Calculated properties

Crystal  Space group  System  Theory  Remark  Result
AgInSe2  I41/amd, tetragonal  -  DFT-LDA  -  density of states within about 0.2 eV of the Fermi energy 0.263 states/eV per atom
cubic perovskite KSnI3  Pm-3m  at 8 GPa  PET-MAD-S 1.6 (machine-learned potential)  -  average volume per atom 36.3 Å3/atom
B2NP  R3m, rhombohedral  +2% isotropic strain within the (0001) plane  PET-MAD-S 1.6 (machine-learned potential)  -  strain energy E_s 10.53 meV per atom; ⟨σ_∥⟩ (tension positive) 9.286 GPa
CaCo3F12K4  P-1, triclinic  -  PBE+U  -  average volume per atom 15.8 Å3/atom
GeSc2Te4  I-4m2  +2.4% biaxial strain in the (001) plane, other dimensions held  DFT (PBEsol)  -  average nearest-neighbor distance 2.876 Å; d_min(Sc–first shell) 2.845 Å; longest Sc bond length in the first coordination shell 2.986 Å
GeHfO4  Cmmm, orthorhombic  -2.4% isotropic strain within the (010) plane  DFT (r2SCAN)  -  calculated bandgap 2.55 eV
AgO2Y  P63/mmc, hexagonal  -  DFT (PBEsol)  without LO-TO splitting  highest-frequency Γ mode without LO–TO splitting 653 cm⁻¹
BaSnHf2O6  P4/mmm  at 2 GPa  hybrid DFT (HSE06)  -  calculated minimum direct band gap 4.238 eV